Nb2FePtSn2 in I-42d was studied in r2SCAN, where its direction-averaged hole mass mh (harmonic mean) equals 1.085 m0, its VRH shear modulus G equals 72.40 GPa, its VRH-averaged elastic modulus E equals 190.3 GPa, its c11 equals 277.4 GPa, its c12 equals 122.9 GPa and its c13 equals 114.7 GPa. Within r2SCAN, BaSr2Zn3O6 (barium strontium zinc oxide) in C2 (remark: doubtful) is found to have a direction-averaged hole mass mh (harmonic mean) of 2.431 m0. SrMg2Zn2O5 (strontium magnesium zinc oxide) in C2/m was studied in r2SCAN (remark: doubtful), where its direction-averaged hole mass mh (harmonic mean) equals 1.090 m0. Within HSE06, KInSbH in R3m (remark: doubtful) is found to have a direction-averaged hole mass mh (harmonic mean) of 0.216 m0. RbLiH2Br2Cl2 in C2 was studied in PBEsol, where its direction-averaged hole mass mh (harmonic mean) equals 1.528 m0, its VRH shear modulus G equals 5.84 GPa, its VRH-averaged elastic modulus E equals 15.13 GPa, its maximum zone-centre phonon frequency ω_max of the modelled cell equals 1297 cm⁻¹, its formation energy referenced to the I222 phases of RbLiH2Cl4 and RbLiH2Br4 equals -1.148 meV/atom and its ν_VRH equals 0.294. MgZnGeSiO6 in Cc was studied in vdW-DF-C09 (remark: doubtful), where its direction-averaged hole mass mh (harmonic mean) equals 3.474 m0. Within r2SCAN, Pb6S2Te3Se in Cm (remark: doubtful) is found to have a direction-averaged hole mass mh (harmonic mean) of 0.149 m0. Ga6N5P in R3 was studied in TASK, where its direction-averaged hole mass mh (harmonic mean) equals 0.528 m0 and its median optical transition energy equals 7.872 eV. Within LAK, Rb2PdBr2ClI in Amm2 (remark: doubtful) is found to have a direction-averaged hole mass mh (harmonic mean) of 2.216 m0. ZnCdTaN3 (zinc cadmium tantalum nitride) in C2/m was studied in PBEsol (remark: doubtful), where its direction-averaged hole mass mh (harmonic mean) equals 0.576 m0. A freestanding sheet of 1T-CaI2 (layer count 2) was studied in rVV10, where its direction-averaged hole mass mh (harmonic mean) equals 0.560 m0. PbAt2 in P63mc was studied in PBEsol, where its direction-averaged hole mass mh (harmonic mean) equals 0.529 m0. Within PBEsol, Ag2SnTiS4 (silver tin titanium sulfide) in Pmn21 (remark: doubtful) is found to have a direction-averaged hole mass mh (harmonic mean) of 0.963 m0. MgAlInTe4 in Ama2 was studied in sX-LDA, where its direction-averaged hole mass mh (harmonic mean) equals 0.471 m0. Cu3VSSe3 in R3m was studied in r2SCAN, where its direction-averaged hole mass mh (harmonic mean) equals 0.597 m0, its VRH shear modulus G equals 24.83 GPa, its VRH-averaged elastic modulus E equals 62.16 GPa, its c11 equals 75.42 GPa, its c12 equals 24.64 GPa and its c13 equals 27.09 GPa. AgInP2Se6 in P-31c was studied in rVV10 (remark: doubtful: the gap is so narrow that the bands may be inverted), where its direction-averaged hole mass mh (harmonic mean) equals 1.716 m0.